Calculated properties

PBE gives the As_Ge defect (site 2 of 3) in SnGe in P3m1, #156 (1 in 12) a DOS near EF (about ±0.4 eV) of 0.196 states/eV per atom.
PBE predicts that the Ga_Ge defect (next to 3 C and 1 Ge) in Ge2SiC in Cm, #8 (12.5% Ga) has a DOS near EF (about ±0.4 eV) of 0.145 states/eV per atom.
LDA gives TiSTe in P3m1, #156 a DOS near EF (about ±0.4 eV) of 0.447 states/eV per atom.
r²SCAN gives the Mn_Ti defect (site 2 of 3) in Ti3VSi4 in Pmmm, #47 (16.7% Mn) a DOS near EF (about ±0.4 eV) of 0.597 states/eV per atom, a spin polarization near EF of 5.21 % and a largest on-site spin moment of 2.905 μ_B.
vdW-DF-cx gives N substituting for C (site 2 of 5) in Sn6C5Ge in P3m1 (20% N) (remark: doubtful: the average over energy may be far from the value at the Fermi level itself, and can even change the other way) a DOS near EF (about ±0.4 eV) of 0.286 states/eV per atom.
PBE gives pyrite-type platinum diantimonide in Pa-3, #205 a DOS near EF (about ±0.4 eV) of 0.177 states/eV per atom.
PBE predicts that the Hf_Nb defect in bcc niobium metal (1 in 32) has a DOS near EF (about ±0.4 eV) of 1.395 states/eV per atom.
rSCAN gives the Ga_Li defect in LiIn2 in P-3m1, #164 (25% Ga) (remark: doubtful: the k-mesh, or the interpolation on it, may be too coarse) a DOS near EF (about ±0.4 eV) of 0.407 states/eV per atom.
LDA predicts that the Va_Au^× defect in L12 Pd3Au in Pm-3m, #221 (32-atom cell) (remark: doubtful) has a DOS near EF (about ±0.4 eV) of 1.186 states/eV per atom.
PBE gives titanium monosilicide (TiSi) in Cmmm, #65 a DOS near EF (about ±0.4 eV) of 0.601 states/eV per atom.
PBE gives the Au_Co defect (4-fold site) in Ti4Co7Ge6 in Im-3m, #229 (7.14% Au) (remark: doubtful) a DOS near EF (about ±0.4 eV) of 0.736 states/eV per atom and a spin polarization near EF of 7.70 %.
r²SCAN gives the I_Te defect in a sheet of TiPtSe3Te (1 in 6) a DOS near EF (about ±0.4 eV) of 0.175 states/eV per atom.
LAK predicts that CrPtSe4 in P-3m1, #164 has a DOS near EF (about ±0.4 eV) of 0.303 states/eV per atom, a spin polarization near EF of 36.97 % and a largest on-site spin moment of 3.063 μ_B.
r2SCAN+rVV10 predicts that TiMoSi4 in F222, #22 has a DOS near EF (about ±0.4 eV) of 0.325 states/eV per atom.
LDA gives the Si_Ge defect in diamond-cubic germanium in Fd-3m, #227 (1 in 32) a DOS near EF (about ±0.4 eV) of 0.026 states/eV per atom.
r²SCAN gives B2 RuTi in Pm-3m a DOS near EF (about ±0.4 eV) of 0.246 states/eV per atom.